compound & space group & system & expt. & functional & remark & result \\
\hline
RbPtO$_{6}$I & P312 & under biaxial strain of -0.8% in the (11$\bar{2}$0) plane & - & DFT-PBEsol & - & lowest optical phonon at the zone centre (negative if imaginary) 69.47 cm⁻¹; mean electronic relative permittivity 4.181; long-wavelength refractive index (mean over directions) 2.045 \\
LaGaAl & P6$_{3}$/mmc & - & - & vdW-DF-cx & - & volume 24.2 Å³/atom \\
LaAlTe$_{2}$ & Pm & -2.4% uniaxial deformation along [001] & - & r2SCAN+SOC & - & theoretical band gap 0.58 eV \\
InGaAlN3 & Cm & - & - & EV93 & doubtful & hole mass (harmonic mean over directions) 0.461 m_e \\
GaAl$_{2}$As$_{3}$ & Pmn2$_{1}$ & - & - & PET-OMat-S (machine-learned potential) & - & lowest optical phonon at the zone centre (negative if imaginary) 60.24 cm⁻¹; mean lattice thermal conductivity at 300 K 29.95 W/(m K); mean lattice thermal conductivity at 300 K with a single isotope of each element 30.20 W/(m K) \\
Mg3PI3 & Pm & - & - & DFT-PBEsol & - & lowest optical phonon at the zone centre (negative if imaginary) 26.83 cm⁻¹; mean electronic relative permittivity 4.504; long-wavelength refractive index (mean over directions) 2.122 \\
RuNiCu & P3m1 & - & - & DFT (r2SCAN) & without LO-TO splitting & highest zone-center phonon 273 cm-1 \\
HfMoS$_{3}$Te & P3m1 & at p = 3 GPa & - & rVV10 & - & lowest optical phonon at the zone centre (negative if imaginary) 27.97 cm⁻¹ \\
CrGeF6 & R-3 & - & - & DFT-PBEsol & - & formation energy -2.34 eV/atom \\
ScSnIO$_{6}$ & P312 & under biaxial strain of +2.4% in the (0001) plane & - & DFT-PBEsol & - & volume 14.4 Å³/atom \\
Sr$_{2}$Pd$_{2}$Mn$_{2}$Si$_{3}$Ge & C2 & - & - & DFT-PBEsol & - & density of states within about 0.4 eV of the Fermi level 0.634 states/eV per atom; spin polarisation near the Fermi level 1.00 %; shear modulus (Hill average) 49.29 GPa; Young's modulus (Hill average) 123.4 GPa; highest zone-centre vibration of the computed cell 327.6 cm⁻¹; largest spin moment on one atom 2.849 μB \\
Ta$_{2}$WSiC$_{4}$ & P3m1 & under biaxial strain of -1.6% in the (0001) plane & - & OFR2 & - & volume 12.6 Å³/atom \\
HgCd$_{2}$S$_{2}$Se & R3m & - & - & DFT-PBEsol & - & shear modulus (Hill average) 15.75 GPa; Young's modulus (Hill average) 43.29 GPa; elastic constant C11 79.71 GPa; elastic constant C12 49.15 GPa; elastic constant C13 42.07 GPa; elastic constant C33 89.50 GPa \\
Li$_{2}$YO$_{6}$I & R$\bar{3}$ & at p = 4 GPa & - & hybrid DFT (HSE06) & - & theoretical band gap 5.02 eV \\
MgB$_{2}$GeN$_{4}$ & I$\bar{4}$2m & - & - & DFT-PBEsol & - & lowest optical phonon at the zone centre (negative if imaginary) 311.7 cm⁻¹; mean electronic relative permittivity 5.418; long-wavelength refractive index (mean over directions) 2.328; birefringence (extraordinary less ordinary index) 0.102 \\
zinc-blende AlP & F-43m & +1% biaxial strain in the (110) plane, other dimensions held & unstrained AlP (zincblende, F-43m): band gap 2.41 eV (298 K, indirect) & OFR2 & - & theoretical band gap 1.65 eV \\
Ca$_{6}$Mg$_{2}$C & Fm$\bar{3}$m & - & - & PET-OMAD-S (machine-learned potential) & - & shear modulus (Hill average) 13.84 GPa; Young's modulus (Hill average) 34.72 GPa; elastic constant C11 35.45 GPa; elastic constant C12 17.65 GPa; elastic constant C44 18.61 GPa; Poisson's ratio (Hill average) 0.255 \\
TiHfCAs & P63mc & - & - & DFT (r2SCAN) & - & resistivity from phonons at 300 K (in the basal plane) 38.20 μΩ cm; resistivity from phonons at 300 K (along c) 74.03 μΩ cm; electron-phonon coupling constant λ 0.747; electrons' mean free path at 300 K 2.795 nm \\
RbLaSnBr6 & P312 & - & - & sX-LDA & - & theoretical band gap 3.93 eV \\
ThCr2Si2-type SrCo$_{2}$Si$_{2}$ & - & - & - & DFT (r2SCAN) & - & volume 16.5 Å³/atom \\
Sc$_{5}$Ga$_{3}$N$_{8}$ & Pmmm & - & - & DFT-PBEsol & doubtful & static dielectric constant 103.4 \\
CsHgF & P4/nmm & - & - & DFT (r2SCAN) & without LO-TO splitting & highest zone-center phonon 156 cm-1 \\
K$_2$RbCl$_3$ & P$\bar{3}$m1, trigonal & - & - & SevenNet-l3i5+D3(BJ) (machine-learned potential) & - & volume 32.3 Å³/atom \\
ZnReO$_{3}$ & R$\bar{3}$ & - & - & AM05 & doubtful & hole mass (harmonic mean over directions) 1.201 m_e \\